At the r²SCAN level, Rh3Fe2Nb (No. 189) shows a magnetic moment of 0.00 Bohr magnetons per atom.

According to HSE, Fe2Se3 (diiron triselenide) (No. 15) has a calculated bandgap of 1.57 eV.